Calculated properties

compound; symmetry; system; theory; remark; result; measured
Nb3CN2; Immm, No. 71; -; optB88-vdW; doubtful: it includes the strain energy of another functional's geometry; enthalpy of formation -1.00 eV/atom; -
SiGe2N4; Fd-3m, No. 227; -; PET-MAD-S 1.6 (machine-learned potential); -; "highest Γ-point phonon frequency of the simulation cell 891.2 cm⁻¹; ΔE_mix vs. Fd-3m Ge3N4 and Fd-3m Si3N4 65.16 meV/atom"; -
CsCl-type ruthenium monosilicide; Pm-3m, No. 221; -; DFT (LDA); -; "lattice parameter a 2.893 Å; calculated density 8.856 g/cm3; average nearest-neighbor distance 2.506 Å; min. internuclear distance 2.506 Å"; a = 2.9 Å (α, CsCl type), density 8.5 g/cm³ (β, B2)
SiGeC2; P4/mmm; -; RPBE; doubtful; ΔE_mix vs. Fm-3m GeC and Fm-3m SiC 71.01 meV/atom; -
TiSiC2; P63mc, No. 186; (11-20) face, 6.4 Å thick layer; DFT-PBEsol; -; ionization potential (IP) 4.49 eV; -
Pd (palladium); Fm-3m, No. 225; -; EAM (force field); -; "VRH shear modulus G 49.38 GPa; VRH Young's modulus 136.6 GPa; second-order elastic constant C11 232.8 GPa; second-order elastic constant C12 175.7 GPa; second-order elastic constant C44 71.29 GPa"; shear modulus 43 GPa (polycrystal, 298 K, coarse-grained, ultrasonic), Young's modulus 115 GPa, C11 227 GPa (cubic, single crystal, 298 K, adiabatic), C12 176.04 GPa (single crystal, 300 K), C44 71.2 GPa (0 K, adiabatic)
HfTiSe2Te2; P2/m, No. 10; -; MACE-MPA-0 (machine-learned potential); doubtful: it includes the strain energy of another functional's geometry; enthalpy of formation -0.99 eV/atom; -
Ga4TeSe3; P3m1, No. 156; neutral Ga antisite on the Te site (Ga_Te), 32-atom supercell, referenced to the pure elements; r2SCAN+rVV10; doubtful: it includes the strain energy of another functional's geometry; energy of formation 3.07 eV; -
W2MoN3; P-6m2, No. 187; Ti replacing W (Ti_W), 1 out of 8; DFT-PBE; -; D(E) averaged from about 0.4 eV below to about 0.4 eV above EF 0.420 states/eV per atom; -
HfTiSe4; P-3m1, No. 164; neutral O interstitial (O_i), 24-site supercell; PBE+D3(BJ); -; D(E) averaged from about 0.4 eV below to about 0.4 eV above EF 0.165 states/eV per atom; -
PbSnS2; P21/m, No. 11; ultrathin sheet, 2-layer slab; DFT-HSE06; -; calculated band-gap energy 1.65 eV; bulk PbSnS2 (Pnma): optical gap 1.05 eV
Sn2SeS3; P-3m1; neutral Se-on-Sn antisite (next to 4 S and 2 Se), 36-atom cell, from the pure elements; PBEsol+D3(BJ); doubtful: it includes the strain energy of another functional's geometry; energy of formation 1.94 eV; -
Na4MnFeCl8; P2/m, No. 10; Pb replacing Na (Pb_Na) (7-fold site), x_Pb = 12.5%; DFT-HSE06; doubtful; calculated largest energy gap near the Fermi level 1.488 eV; -
ThCr2Si2-type LaCo2P2; -; (101) face, 10.6 Å thick layer; DFT-PBEsol; -; "average nearest-neighbor distance 2.321 Å; film thickness t from the outermost nuclear positions 9.491 Å; min. internuclear distance 2.114 Å"; -
TaVC; P3m1, No. 156; (11-20) face, 4.5 Å thick layer; DFT-r2SCAN; -; workfunction 3.70 eV; -
YScGaAl3N6; C2, No. 5; -; DFT (LDA); -; "hole eff. mass (directional harmonic avg.) 0.531 m_e; ΔE_mix vs. C2/m ScGa2Al3N6 and C2/m Y2ScAl3N6 14.00 meV/atom"; -